Computed values

Formula  Method  Remark  Energy of substitutional Ti above the most favourable Ti configuration there [eV]  Relative stability of the Ti_Ru–V_Ru pair (energy above the most stable Ti state there) [eV]
Ti diffusion in bulk hcp Ru  RPBE  the same calculation in r2SCAN missed its lab check  0.00  2.60